Calculations on Zn₂SnSiBi₄ [#82] with DFT (PBEsol) yield a near-Fermi-level density of states (DOS, window half-width ≈ 0.2 eV) of 0.085 states/eV per atom.
With hybrid DFT (HSE06), we obtain for BaSrLaTaO₆ [#8] (uniaxial strain ε = -3% along [001]) a calculated minimum vertical band gap of 5.390 eV, a hole eff. mass (directional harmonic avg.) of 4.016 mₑ, a strain energy per atom of 7.873 meV per atom and a uniaxial stress σ (positive in tension) of -5.187 GPa.
With PET-MAD-S 1.6 (machine-learned potential), we obtain for BeHgSi2N4 [C222] an E_form of 0.32 eV atom⁻¹.
Calculations on CrMn₂Pt intermetallic [#225] with DFT (PBEsol) (remark: doubtful) yield a lowest zone-centre optic mode frequency (negative when imaginary) of 190.9 1/cm.
With DFT (r2SCAN), we obtain for Pb₄SnS₂Se₃ [#166] (+1% isotropic strain within the (0001) plane) a calculated minimum vertical band gap of 0.448 eV.
With N12, we obtain for Sc₆Zn₅In intermetallic [#65] (fixed Sc₆Zn₅Al cell) a near-Fermi-level density of states (DOS, window half-width ≈ 0.4 eV) of 0.803 states/eV per atom.
With hybrid DFT (HSE06), we obtain for Cs₆H₂ClF₃ [#8] a Cs-site bond length averaged over the 6 nearest neighbours of 3.177 angstrom.
With HSEsol, we obtain for Mn6C [P-31m] a Hill-averaged shear modulus GH of 192.7 GPa, a modulus of elasticity (Hill average) of 490.9 GPa, a C11 of 607.9 GPa, a C12 of 230.4 GPa, a C13 of 237.7 GPa and a C33 of 629.4 GPa.